Be₂GeO₄ [P1̄], temperature: 300, bands: hse06, carriers: electrons, doping: 19 by AMSET (r²SCAN's bands fitted to HSE06's, with spin-orbit coupling) => electron mobility at 300 K (AMSET) 148 cm²/(V s), electron mobility μ_e at 300 K along the second-highest-mobility axis (AMSET) 148 cm²/(V s), ratio of POP to total scattering rate for electrons in the pristine crystal at T = 300 K 94 %, Fröhlich scattering rate for electrons in the pristine material at 300 K 22.7 per ps, μ_e (n = 10¹⁹ cm⁻³, 300 K, AMSET) 64 cm²/(V s), AMSET n-type conductivity at 300 K for n = 10¹⁹ cm⁻³ 103 S/cm
magnesium orthostannate [P4₁22], temperature: 300, bands: hse06, carriers: electrons, doping: 19 by AMSET (r²SCAN's bands fitted to HSE06's, with spin-orbit coupling) => electron mobility at 300 K (AMSET) 226 cm²/(V s), electron mobility μ_e at 300 K along the second-highest-mobility axis (AMSET) 230 cm²/(V s), ratio of POP to total scattering rate for electrons in the pristine crystal at T = 300 K 97 %, Fröhlich scattering rate for electrons in the pristine material at 300 K 21.6 per ps, μ_e (n = 10¹⁹ cm⁻³, 300 K, AMSET) 109 cm²/(V s), AMSET n-type conductivity at 300 K for n = 10¹⁹ cm⁻³ 174 S/cm
SnLaSbO₆ [P312], temperature: 300, carriers: electrons, doping: 19 by AMSET in r²SCAN => electron mobility at 300 K (AMSET) 38 cm²/(V s), n-type Seebeck coefficient S (10¹⁹ cm⁻³, 300 K, AMSET) -167 uV/K, AMSET power factor at 300 K and optimal electron doping 3.2 μW/(cm K²)
copper vanadium selenide [P4̄3m] by AMSET without the carriers' screening of phonons (r²SCAN's bands fitted to HSE06's, with spin-orbit coupling) => electron mobility at 300 K (AMSET) 30 cm²/(V s), AMSET power factor at 300 K and optimal electron doping 16.3 μW/(cm K²), n-type Seebeck coefficient S (10¹⁹ cm⁻³, 300 K, AMSET) -490 uV/K, AMSET n-type conductivity at 300 K for n = 10¹⁹ cm⁻³ 21 S/cm, maximum figure of merit zT under electron doping at 300 K using an assumed lattice thermal conductivity 0.40, electron mobility μ_e at 300 K along the second-highest-mobility axis (AMSET) 30 cm²/(V s)